| crystal | space group | theory | result |
|---|---|---|---|
| NaInS2 | R-3m | HSE06+D3 | calculated minimum vertical gap between the valence and conduction bands 3.13 eV; ρ 4.23 g/cm^3; energy above the convex hull of competing phases -86 meV per atom |
| LuLiO2 | I4_1/amd, tetragonal | r2SCAN | ion-clamped dielectric constant 3.65; wavenumber of the softest optical phonon 76 cm-1; maximum zone-center phonon frequency with LO-TO splitting 682 cm-1; ν(Li) for oscillation in unison with its own images 297 cm-1 |
| MgZnSe2O6 | P2_1/c, monoclinic | r2SCAN | magnetic moment 0.0 μB per atom |
| PrSbTe | P4/nmm, tetragonal | r2SCAN+rVV10 | mean linear thermal expansion coefficient at room temperature within the full quasi-harmonic approximation (r2SCAN) 12.9 10⁻⁶/K; absolute ratio of negative- to positive-Grüneisen mode contributions to thermal expansion at room temperature, calculated with r²SCAN 0.0 %; adiabatic temperature rise per unit pressure at room temperature from dispersion-corrected r2SCAN 8.0 K/GPa |